{"formula": "Ir3Si2Al", "sg": "P4/mmm", "xc": "DFT (r2SCAN)", "electronic density of states near the Fermi level (within about 0.2 eV) [states/eV per atom]": 0.231}
{"formula": "TiMo2TaSi4", "sg": "Pmm2", "case": "uniaxial ε_[010] = +3%, ε_⊥ = 0", "xc": "DFT-PBEsol", "calculated energy gap [eV]": 0.00}
{"formula": "Li2Ge", "sg": "Cmcm", "xc": "hybrid DFT (HSE06)", "compression modulus [GPa]": 38}
{"formula": "SrV2O6", "sg": "C2/m", "case": "(010) in-plane biaxial strain of +0.8%", "xc": "DFT-PBEsol", "ε_s": 22.9}
{"formula": "Na2SnGeCl6", "sg": "R3", "case": "uniaxially strained by -1% along [1-100]", "xc": "PBEsol0", "calculated energy gap [eV]": 5.23}
{"formula": "Hf4GaGe", "sg": "I422", "xc": "DFT (r2SCAN)", "atomic volume [Å^3/atom]": 19.4}
{"formula": "ScAl3Si2O10", "sg": "Pnn2", "xc": "SevenNet-l3i5 (machine-learned potential)", "formation energy per atom [eV/atom]": -2.99}
{"formula": "Ga6Se5S", "sg": "P3m1", "case": "at 3 GPa", "xc": "MACE-MPA-0+D3(BJ) (machine-learned potential)", "atomic volume [Å^3/atom]": 22.4}
{"formula": "γ′-TaCo3", "case": "(001) in-plane biaxial strain of +0.75%", "xc": "rev-vdW-DF2", "electronic density of states near the Fermi level (within about 0.2 eV) [states/eV per atom]": 0.936, "⟨v_F⟩ [10⁵ m/s]": 2.570, "total energy per atom referenced to zero strain [meV per atom]": 1.678, "average of the two in-plane principal stresses (tension taken as positive) [GPa]": 2.912}
{"formula": "Ag2ZnCl4", "sg": "I-42m", "xc": "GFN1-xTB (tight binding)", "lowest optical-branch frequency at the BZ center (negative for an imaginary mode) [cm-1]": 40.90}
{"formula": "PdNiF6", "sg": "R-3", "case": "under +2.25% shear between [0001] and [11-20]", "xc": "r²SCANh", "calculated energy gap [eV]": 2.92}
{"formula": "ordered GaAs0.2Sb0.8", "sg": "Cm", "case": "at the lattice parameters of In5AsSb4", "xc": "PET-MAD-S 1.6+D3(BJ) (machine-learned potential)", "remark": "without LO-TO splitting", "top zone-centre optical mode [cm-1]": 194}
{"formula": "Mg2CdZn2Se5", "sg": "R3m", "case": "(0001) in-plane biaxial strain of +0.5%", "xc": "DFT (r2SCAN)", "ε_s": 8.6}
{"formula": "SrMgAg2Zn2", "sg": "P-3m1", "xc": "PET-OMAD-S (machine-learned potential)", "compression modulus [GPa]": 52}
{"formula": "MgLuCu2", "sg": "Fm-3m", "xc": "DFT-PBEsol", "density [g/cc]": 8.047, "average nearest-neighbor distance [Å]": 2.797, "lattice parameter along the a axis [Å]": 6.458, "average nearest-neighbor distance at the 8-coordinate Lu site [Å]": 2.797}
{"formula": "AuAlS2", "sg": "I-42d", "xc": "MVS", "m_e* [m₀]": 0.24}